Within DFT-PBE, LiCaInF6 [P-31c] (on the lattice of LiCaGaF6) is found to have a mean distance to the nearest neighbour of 2.025 Å and a mean distance from the In site to its 6 nearest neighbours of 2.076 Å. tetragonal Be₂Li₂CS [P4mm] was studied in DFT-PBE, where its lowest optical phonon at the zone centre (negative if imaginary) equals 168.4 cm⁻¹ and its mean electronic relative permittivity equals 6.991. Within AM05, AgNa3O2 [R-3m] is found to have a lowest optical phonon at the zone centre (negative if imaginary) of -48.03 cm⁻¹. tetragonal Al₆Cu₂Ru [I4/mmm] was studied in DFT-r2SCAN, where its energy of formation equals -0.3 eV per atom. Within PBE+D3(BJ), tetragonal AlAsS₂Se₂ [P-4] (+2% uniaxial strain along [110], other dimensions held) (remark: doubtful: the differences between the cells may be largely numerical noise or rounding) is found to have a hole mass (harmonic mean over directions) of 0.673 m_e. InGaAlAs3 [Cm] (Cm order with 57% unlike pairs) was studied in DFT-PBEsol (remark: doubtful: it includes the strain energy of another functional's geometry), where its energy of formation equals -0.3 eV per atom. cubic OsV₆Ge [Pm-3] was studied in revTPSS, where its density of states within about 0.2 eV of the Fermi level equals 0.852 states/eV per atom. tetragonal SnZnMgSe₄ [I-4] was studied in DFT-PBEsol, where its lattice constant a equals 5.773 Å, its lattice constant c equals 11.11 Å, its density equals 4.701 g/cm³ and its mean distance to the nearest neighbour equals 2.484 Å.